With DFT-PBEsol, we obtain for As3Hg2I (C2/c) a mean atomic volume of 27.0 Å³ per atom.
Calculations on the (110) CO4Si surface (C222_1) (13.5 Å slab) with DFT-HSE06 yield a conduction band minimum below the vacuum level of 4.95 eV.
With DFT-PBE, we obtain for the (10-10) alpha-ditantalum carbide surface (P-3m1) (10.8 Å slab) a vacuum work function of 3.66 eV.
Calculations on the (001) surface of Fe3Ni2 (C2/m) (5.5 Å film) with MACE-MPA-0 (machine-learned potential) yield a surface energy γ of 2.07 J/m².